DFT results

Al2Co3CuTi2 (#224) (double counting: fixed, bands: pbesol, kelvin: 600) was studied in PBEsol+DMFT at 600 K with a fixed double counting, paramagnetic, where its paramagnetic DMFT band gap equals 0.0 eV, its correlation-induced mass enhancement calculated with DMFT equals 1.69, its electronic specific heat coefficient γ per formula unit from dynamical mean-field theory equals 30.2 mJ/(mol K²), its largest PM-state long-lived site magnetic moment along one axis calculated with DMFT equals 0.39 μ_B and its largest single-axis instantaneous local moment from dynamical mean-field theory equals 1.60 μ_B.
Within r2SCAN+rVV10, Bi3Cu3Si2 (#6) is found to have a cell volume per atom of 21 Å3/atom.
Co3Ta (#194) was studied in r²SCAN, where its ΔE vs. competing phases equals 25 meV atom⁻¹ and its DOS at EF equals 0.60 per eV per atom.
Cu5MnO4 (#2) was studied in r2SCAN+U, where its cell volume per atom equals 12 Å3/atom.
Within r2SCAN with spin-orbit coupling, self-consistent, Fe3Pd2Pt (#65) is found to have a self-consistent r2SCAN magnetocrystalline anisotropy constant K of 2.05 MJ/m³ and a self-consistent r2SCAN magnetic anisotropy energy per magnetic atom of 0.352 meV.
Within r²SCAN, ScCo2Sn (P4/mmm) is found to have an incompressibility of 130 GPa.
Within HSE06, ThNI (Pmmn) is found to have a calculated direct band gap of 3.81 eV.
Mo4Si (R-3m) was studied in r²SCAN, where its cell volume per atom equals 15 Å3/atom.
Within r²SCAN, Ge3N3Y (#1) is found to have a calculated direct band gap of 0.53 eV.
MgO4SiV (#62) was studied in r²SCAN, where its largest site-resolved magnetic moment equals 2.19 μ_B, its magnetization equals 0.00 T and its energy change from FM to the most stable non-FM ordering equals -148 meV per magnetic atom.
NiIr2O5 (C2/m) was studied in r2SCAN+U, where its cell volume per atom equals 10 Å3/atom.
Ni2FeGaMo2O8 (Pmma) was studied in r2SCAN+U, where its largest site-resolved magnetic moment equals 3.74 μ_B, its magnetization equals 0.00 T and its energy change from FM to the most stable non-FM ordering equals -160 meV per magnetic atom.
FeSn2Zr (#63) was studied in r²SCAN, where its D_calc equals 8.11 g cm⁻³, its ΔE vs. competing phases equals 228 meV atom⁻¹, its E_coh equals 4.32 eV/atom and its DOS at EF equals 0.40 per eV per atom.
Within r2SCAN+U, O2V(M1) (#14) is found to have a ΔHf of -2.5 eV/atom. In the lab, VO2 (P21/c) shows a formation enthalpy of -172 kcal/mol (298 K).
F6MgSi (#201) was studied in HSE06, where its calculated band gap equals 10.3 eV.
O6SiTi2 (#162) was studied in r²SCAN, where its net spin moment equals 0.0 μ_B/atom.